First-principles data

1. V_Ge near the interface of HfO2/SiO2 on Si0.75Ge0.25(001) strained to Si, 1.7 Å from interface 4 on the Si0.75Ge0.25 side, lower Si0.75Ge0.25 (001) abutting SiO2, 4×Si coordination: HSE06 (remark: one site in one model; one charge is only metastable; the defect moves or rebonds away from this site; includes a wider rearrangement of the stack; this method missed its lab check) energy of the +1/0 transition level relative to the valence-band edge of Si0.75Ge0.25 -1.05 eV, thermodynamic transition level (+1/0), energy below the conduction band edge of Si0.75Ge0.25 1.96 eV, (+1/0) charge transition level above the VBM of amorphous HfO2 2.45 eV, CTL (+1/0) depth below the a-HfO2 CBM 3.10 eV, (+1/0) charge transition level above the VBM of amorphous SiO2 3.02 eV, CTL (+1/0) depth below the a-SiO2 CBM 4.45 eV
2. O vacancy near the interface of SiO2 on Si-strained Si0.75Ge0.25(110), 2.6 Å from interface 2 in a-SiO2, coordinated by 2 Si: r2SCAN (remark: one site in one model; one charge is only metastable; the carrier is trapped on other atoms nearby; its rebonding leaves an atom further out short of a bond; the same calculation in HSE06 missed its lab check) energy of the +2/+1 transition level relative to the valence-band edge of Si0.75Ge0.25 -0.17 eV, energy of the +1/0 transition level relative to the valence-band edge of Si0.75Ge0.25 -1.39 eV
3. S on Si's site near the interface of pseudomorphic Si0.75Ge0.25 on Si(001), z = 3.4 Å into Si, with z = 0 at interface 1: r2SCAN (remark: one site in one model; one charge is only metastable; the same calculation in HSE06 missed its lab check) energy of the +2/+1 transition level relative to the valence-band edge of Si0.75Ge0.25 -0.02 eV